| compound | symmetry | case | functional | remark | hole drift mobility in the photodiode [cm²/Vs] |
|---|---|---|---|---|---|
| chalcopyrite MgSnP2 | - | wavelength: 470, thickness: 500, diameter: 20, bias: 1.2, gap: HSE06, bands: semilocal, hole mobility: 50 | a device simulation on DFT inputs | with an input set by hand | 50.0 |
| magnesium tin nitride (MgSnN2) | P-4m2 | wavelength: 470, thickness: 500, diameter: 20, bias: 1.2, gap: HSE06, bands: semilocal, hole mobility: 51 | a device simulation on DFT inputs | with an input set by hand | 51.0 |
| As2 In3 P1 | Cmc21 | wavelength: 850, thickness: 1500, diameter: 30, bias: 3, gap: HSE06, bands: hse06, hole mobility: 200 | a device simulation on DFT inputs | with an input set by hand | 200.0 |